Computed values

formula	space group	theory	result	expt.
α-cristobalite germanium dioxide	-	PBEsol	shear modulus (Hill average) 23.78 GPa; Young's modulus (Hill average) 50.94 GPa; elastic constant C11 45.99 GPa; elastic constant C12 2.95 GPa; elastic constant C13 10.14 GPa	GeO2 (amorphous, glass): Young's modulus 43.3 GPa; GeO2 (amorphous, vitreous): shear modulus 18.9 GPa (77 K)
WAlN2	P3m1	PET-OMat-S (machine-learned potential)	bulk modulus 235 GPa	-
Ge2LaSi2	P-3m1	r²SCAN	formation energy -0.24 eV/atom	-
Al2NP	R3m	PET-MAD-S 1.6+D3(BJ) (machine-learned potential)	shear modulus (Hill average) 67.86 GPa; Young's modulus (Hill average) 172.3 GPa; elastic constant C11 208.3 GPa; elastic constant C12 61.01 GPa; elastic constant C13 75.61 GPa; elastic constant C33 298.7 GPa	-